First-principles data

WF6 on the Si-terminated tetragonal WSi2(112) surface at an initial I coverage of 4.8 atoms/nm², surface cell area 1.24 nm² / rev-vdW-DF2 (remark: this method missed its lab check on clean surfaces; it binds differently on the clean surface) / shift in adsorption energy vs. the clean surface (positive if weaker) 0.75 eV
amorphous SiO2 with 4.1 OH per nm², band of the torsion of OH bonded to Si (one mode per cell) at the reacting site before the step O-H* + O-MoOCl3* → (O)2MoOCl2* + HCl (earlier: MoOCl4 binds at O-H and loses Cl as HCl), 1.5 nm² cell / rev-vdW-DF2 (remark: not checked against measurements; one small patch, and a learned potential made the glass; less sure, as it couples to atoms that were held) / out-of-plane IR intensity per cell 12 km/mol
hydroxylated monoclinic HfO2(-111), with 2.3 terminal OH and 2.3 bridging OH per nm², reaction O-H* + O-Ti(OiPr)3* → (O)2Ti(OiPr)2* + iPrOH (later ligand exchange; following O-H* + Ti(OiPr)4 → O-Ti(OiPr)3* + iPrOH; the grafted Ti is bonded to two O of the surface), 1.31 nm² cell / RPBE//r2SCAN+rVV10 (remark: r2SCAN+rVV10 missed its lab check on barriers; a higher saddle may lie on the way; a lower path may exist) / ΔE‡ 1.81 eV / E_a,rev (from adsorbed products) 0.04 eV / max(E_j − E_i) over all states i and later states j of the reaction path, including the desorbed state 1.81 eV
diamond cubic Si (Fd-3m), Au on Si's site next to Sn on Si's site, net spin 1 μB at charge 0 and 0 μB at charge -1 / DD-r2SCAN + one-dimensional multiphonon theory with HSE06 coupling (remark: from an extrapolated curve; such values missed their lab check badly, and real capture can be far faster) / direct non-radiative multiphonon capture cross-section for electrons at 300 K, defect initially in charge state 0 3.7e-17 cm²